Calculated properties

Sc4GeSe3 (space group I4/mmm), (100) surface, ending in Sc4GeSe3 over Sc4GeSe3
functional: DFT-r2SCAN
average surface stress (fxx + fyy)/2 (positive in tension): 1.6 N/m

tetragonal Rh2TaCa (space group #123), (001) surface plane, terminated by half a plane of Ca over Rh
functional: DFT-r2SCAN
average surface stress (fxx + fyy)/2 (positive in tension): 2.3 N/m

cubic PrNaTe2 (space group #227), (210) surface plane, terminated by Pr0.5Te0.5 (out of PrNaTe2) over NaPr0.5Te1.5 (out of PrNaTe2) and PrNaTe2
functional: r²SCAN+rVV10
remark: 4f levels left out
average surface stress (fxx + fyy)/2 (positive in tension): 0.1 N/m

monoclinic WZn2O4 (space group #15), (24-1) surface plane, terminated by half a plane of O over Zn, ZnWO2, half a plane of O and 2 O
functional: r²SCAN+U
average surface stress (fxx + fyy)/2 (positive in tension): 0.7 N/m

orthorhombic TaBaRbS4 (space group #62), (001) surface plane, terminated by Ba over 2 S
functional: r²SCAN+rVV10
average surface stress (fxx + fyy)/2 (positive in tension): 0.0 N/m

monoclinic SnBa3P3 (space group #14), (010) surface plane, terminated by Ba over P
functional: r²SCAN+rVV10
average surface stress (fxx + fyy)/2 (positive in tension): 0.4 N/m

tetragonal W3Si4 (space group #139), (110) surface plane, terminated by W3Si4 over W3Si4
functional: DFT-r2SCAN
average surface stress (fxx + fyy)/2 (positive in tension): 3.5 N/m

tetragonal protactinium diphosphide (space group #129), (101) surface plane, terminated by P over P and Pa
functional: DFT-r2SCAN
average surface stress (fxx + fyy)/2 (positive in tension): 1.0 N/m

triclinic RbYSeO3Cl2 (space group #2), (001) surface plane, terminated by Rb over Cl, Cl, Se, O and O
functional: DFT-r2SCAN
average surface stress (fxx + fyy)/2 (positive in tension): 0.0 N/m

PrRh2P2 (space group P4/nmm), (100) surface, ending in PrRh2P2 over PrRh2P2
functional: DFT-r2SCAN
average surface stress (fxx + fyy)/2 (positive in tension): 2.4 N/m

Cd5ZnO6 (space group C2/m), (131) surface, ending in Cd5ZnO6 over Cd5ZnO6
functional: DFT-r2SCAN
average surface stress (fxx + fyy)/2 (positive in tension): 2.4 N/m

layered perovskite Ta2SrK2O7, (001) surface plane, terminated by K over O
functional: DFT-r2SCAN
average surface stress (fxx + fyy)/2 (positive in tension): 0.4 N/m

Ca3Al2O6 (space group I4/mmm), (001) surface, ending in O over Ca
functional: DFT-r2SCAN
average surface stress (fxx + fyy)/2 (positive in tension): 2.2 N/m

Ba2PdS3 (space group Immm), (001) surface, ending in S over Ba
functional: r²SCAN+rVV10
average surface stress (fxx + fyy)/2 (positive in tension): 0.9 N/m

orthorhombic GaAuCa (space group #62), (101) surface plane, terminated by Ca2Au over Ga
functional: DFT-r2SCAN
average surface stress (fxx + fyy)/2 (positive in tension): 0.6 N/m

TaV4B6 (space group Cmmm), (131) surface, ending in B over VB2
functional: DFT-r2SCAN
average surface stress (fxx + fyy)/2 (positive in tension): 3.7 N/m